DFT results

SiO$_2$ film on the Si(111) substrate, Si atom (bonded to 3 O at 1.62 to 1.64 Å and 1 Si at 2.38 Å; 1.4 Å from the defect's centre; 3.7 Å into the amorphous SiO2 from the interface) at an O vacancy (charge 0; 5.1 Å into the amorphous SiO2 from the interface) in a stack / PBEsol ΔSCF on HSE06 geometries (remark: atoms' shifts narrowly missed their lab check; one small model of the interface; the frozen core made Si's shifts 12% too large in test molecules; includes this model's interface dipole) / binding-energy shift of the Si 2p photoemission line from its mean position in the defect-free Si interior: 2.86 eV / Si 2p core-level shift in the initial-state approximation, relative to the average for atoms inside the silicon in the absence of the defect: 1.08 eV / Si 2p final-state shift, referenced to the mean peak position in the interior of the pristine Si: 1.78 eV
reaction CuCl* + Al* → AlCl* + Cu* on Cu(111) / rev-vdW-DF2 (remark: this method missed its lab check; the saddle is only one stage's, and another may be higher; a lower minimum lies just before the saddle; DFT didn't follow the whole path; the top lies below the separated reactants or products) / activation energy E$_a$ (reference: reactants adsorbed separately): -0.21 eV
self-trapped holes (a peroxide at charge +2) in amorphous In-Ga-Zn oxide (In:Ga:Zn = 2:1:3), mean over sites at the top of the valence band, Fermi level at the conduction band minimum, against the perfect film / hybrid DFT (HSE06) (remark: a learned potential made the glass; not checked against measurements, and a related check on crystals missed) / energy of formation for charge state +2: 2.86 eV
gas-phase reaction Ru(CO)5 → Ru(CO)4 + CO / rev-vdW-DF2//PBE0-D3(BJ) (remark: the same calculation in ωB97M-V missed its lab check) / molar enthalpy of reaction at 298 K: 133.8 kJ mol⁻¹
[MoO$_3$Cl$_2$(H$_2$O)]²⁻(aq), singlet state, distorted octahedral geometry / B3LYP-D4/C-PCM with no outer waters / highest harmonic frequency: 3757 1/cm
amorphous InGaZnO4 (cooled at 270 K/ps), O atom (bonded to 2 In and 1 Ga at 1.83 to 2.13 Å), defect-free, quenched sample 1 / DFT (r2SCAN) (remark: such values missed their lab check; a learned potential made the glass; the sign means little, as η is near 1) / ¹⁷O quadrupole coupling C_Q (eQV_zz/h): -4.64 MHz / electric-field-gradient (EFG) asymmetry η: 0.98
the reaction BHCl* → BCl* + H* on Rh(111) / harmonic transition-state theory on optB88-vdW//rev-vdW-DF2 (remark: the same calculation in rev-vdW-DF2 missed its lab check on barriers; the saddle is mainly another motion than the bond's breaking) / log10(k$_1$/s⁻¹), forward step, T = 200 °C: 12.4 / log10(k$_1$/s⁻¹), forward step, T = 300 °C: 12.5 / log10(k$_1$/s⁻¹), forward step, T = 400 °C: 12.5 / log10(k$_{rev}$/s⁻¹) at 300 °C, per site at unit coverages: 4.8
(Al, Ta) co-doped rutile TiO$_2$ with 1 Al and 1 Ta on Ti sites in 8 formula units, lowest-energy arrangement considered, -2% biaxial epitaxial strain, (001) film, space group Cm, No. 8 / HSE06 on r2SCAN+rVV10 geometries (remark: not checked against measurements) / theoretical bandgap: 3.60 eV